formula & symmetry & case & theory & remark & result \\
\hline
layered hexagonal GaN, held flat, with Ti substituted on 18.8% of cation sites and 6.25% of cation sites left vacant for charge compensation & - & unstressed, disorder represented by a single Ga36Ti9N48 quasirandom cell & HSE06 on r2SCAN+rVV10 geometries & this method missed its lab check & theoretical VBM–CBM gap (counting any defect levels) 2.82 eV \\
single Pd atom adsorbed on a suspended h-BN monolayer & - & - & r2SCAN+rVV10 with spin–orbit coupling & its spin or shape changed in this method; such values missed their lab check & transition level ε(+/0) measured from the VBM -0.08 eV; absolute (+1/0) transition level (vacuum level = 0) -6.12 eV; transition level ε(0/-) measured from the VBM 4.38 eV; absolute (0/-1) transition level (vacuum level = 0) -1.66 eV \\
CHNH2* → CNH2* + H* on Al/Sc-terminated Al3Sc(111) & - & - & harmonic transition-state theory on optB88-vdW//rev-vdW-DF2 & the same calculation in rev-vdW-DF2 missed its lab check on barriers & 200 °C forward rate constant, log10(k/s⁻¹) 1.2; 300 °C forward rate constant, log10(k/s⁻¹) 3.5; 400 °C forward rate constant, log10(k/s⁻¹) 5.0; log₁₀(k_−1/s⁻¹), reverse step, per site with θ = 1 for each reacting adsorbate, T = 300 °C 6.2 \\
a-InGaZnO (In:Ga:Zn = 2:1:1) & - & O atom (bonded to 2 In and 1 Ga at 1.80 to 2.15 Å) (the lower in coupling of 2 such), defect-free quenched configuration #3 & LAK on r2SCAN geometries & such values missed their lab check; a learned potential made the glass & NQCC C_Q for ¹⁷O 4.75 MHz \\
F⁻/SnF4(py) DEA channel (gas phase, SnF3(py) as the neutral fragment) & - & py: pyridine & ωB97M-V//ωB97X-D3(BJ) & not checked against measurements & 0 K thermochemical threshold energy 1.45 eV \\
reaction Co(iPr-dad)2(g) + Si2Cl6(g) → CoSi(s) + 4 CH3CHCH2(g) + SiCl2(g) + 4 HCN(g) + 4 HCl(g) & - & iPr-dad: 1,4-diisopropyl-1,4-diazabutadiene & rev-vdW-DF2 & this method missed its lab check, putting depositions too far uphill & reaction energy (electronic) 11.30 eV; Δ_rG at 200 °C, p_i = 1 bar for every gas 1.56 eV; Δ_rG at 300 °C, p_i = 1 bar for every gas -0.23 eV; Δ_rG at 400 °C, p_i = 1 bar for every gas -2.01 eV \\
m-HfO2 & - & (Sn_Hf–V_O) defect complex, on O bonded to 3 Hf at 2.08 Å on average, magnetization 1 μB per cell at charge +1 and 0 μB per cell at charge 0 & r²SCAN & one charge is never the lowest (negative U); such energies were too low in their lab check & vertical emission energy for radiative electron capture at charge state +1 1.31 eV; E_abs for electron photoemission to the conduction band from q = 0 (vertical) 3.87 eV \\
TiCl4 adsorbed on NH2/NH3-terminated GaN(0001), 3 NH2 and 1 NH3 per 4 top Ga atoms & - & non-dissociative adsorption, θ = 0.95 nm⁻² & r2SCAN+rVV10 & the slab has an unscreened polarization field & slab deformation energy 0.00 eV; distortion energy of the adsorbate, E_dist,ads 0.01 eV; E_int between the deformed adsorbate and surface -0.47 eV; adsorption energy contribution from nonlocal vdW correlation -0.31 eV; ΔZPVE upon adsorption 0.01 eV; largest harmonic wavenumber of the adsorbed species 497 cm-1 \\
gaseous HfF4(OH2) & - & name: aquatetrafluorohafnium & ωB97X-D3(BJ) & - & distance from the Hf centre to the nearest ligand F atom 1.910 Å; center-to-ligand d_max(Hf–F) 1.933 Å; internuclear separation R(Hf–O) 2.365 Å; minimum bond angle θ(F–Hf–F) 100 degrees; largest F–Hf–F bond angle 120 degrees; minimum bond angle θ(F–Hf–O) 76 degrees \\
Ca5Au3 & I4/mcm, tetragonal & at the r2SCAN equilibrium geometry & HSE06 + Boltzmann transport with a constant mean free path & the same calculation in r2SCAN missed its lab check & Hall carrier density at 295 K from the absolute value of the average Hall coefficient 0.990 ×10²² cm⁻³; Hall mobility μ_H at 295 K per nanometer of mean free path 2.71 cm²/Vs \\
reaction chd* → cyclo[CH2CHCHCHCHCH]* + H* on N/Ti-terminated TiN(100) & - & chd: 1,3-cyclohexadiene & RPBE//rev-vdW-DF2 & the reactant is unbound in this method, so this means little & forward activation barrier from the adsorbed reactant 1.16 eV \\
amorphous Ga-Zn-O with Ga:Zn = 1:2 & - & O atom (bonded to 4 Zn at 1.95 to 1.99 Å), defect-free quenched configuration #2 & r2SCAN with semicore states & such values missed their lab check; a learned potential made the glass & NQCC C_Q for ¹⁷O 1.68 MHz \\